Si2CGe (space group Pmn21), (100) surface, 8.5 Å film by DFT-PBEsol → electron affinity (EA) 4.51 eV
Si<sub>2</sub>GeSn (11-20) surface (space group R3m, No. 160), hydrogen-terminated film, 8.3 Å thick by MS2 → electron affinity (EA) 3.30 eV
InGaSSe (space group R3m), sheet, 1 layer by optB86b-vdW (remark: doubtful) → electron affinity (EA) 4.20 eV
Ga<sub>2</sub>TeSe (space group Cm, No. 8), 2D sheet, 3 ML by PBE+D3(BJ) (remark: doubtful) → electron affinity (EA) 4.06 eV
HfZr2Se6 (space group C2/m), sheet, 1 layer by PBE+D3(BJ) → electron affinity (EA) 5.10 eV
AlBN2 (space group P3m1), (11-20) surface, 7.1 Å film by DFT-PBEsol → electron affinity (EA) 2.54 eV
HfTiNi<sub>2</sub>Sn<sub>2</sub> (110) surface (space group Pmn2<sub>1</sub>, No. 31), t<sub>film</sub> = 11.5 Å by DFT-r2SCAN → electron affinity (EA) 4.07 eV
AlPS<sub>4</sub> (aluminum thiophosphate) (space group I-4, No. 82), (100) facet, t<sub>film</sub> = 8.3 Å by HSEsol → electron affinity (EA) 4.14 eV
GeSb<sub>2</sub>Se<sub>2</sub>Te<sub>2</sub> (space group R3m, No. 160), 2D sheet, 2 ML by rSCAN (remark: doubtful) → electron affinity (EA) 5.70 eV
BiSbTe<sub>3</sub>, substitutional sulfur on the tellurium site (next to 1 Bi and 2 Sb) in a sheet, substituted fraction x = 1/12 by rSCAN (remark: doubtful) → electron affinity (EA) 4.58 eV
phenacite-type germanium(IV) nitride (0001) surface, t<sub>film</sub> = 7.8 Å by HSE06@PBE → electron affinity (EA) 4.93 eV
alpha-cristobalite SiO2 (space group P41212), (001) surface, 8.8 Å film by DFT-PBE → electron affinity (EA) 4.35 eV; vs measured: SiO2 (amorphous): electron affinity = 0.9 eV (300 K, approximate)
rutile hafnia (001) surface (space group P4<sub>2</sub>/mnm, No. 136), t<sub>film</sub> = 6.4 Å by DFT (LDA) → electron affinity (EA) 2.66 eV; vs measured: HfO2 (phase not stated): electron affinity = 2.5 eV
Sb4SeSTe4, two-dimensional structure by rSCAN (remark: doubtful) → electron affinity (EA) 4.80 eV
CsI3 (space group Pnma), (001) surface, 10.1 Å film by PBE+D3(BJ) → electron affinity (EA) 4.06 eV
Ga<sub>2</sub>AlP<sub>3</sub> (11-20) surface (space group P3m1, No. 156), t<sub>film</sub> = 5.8 Å by DFT-PBE → electron affinity (EA) 4.99 eV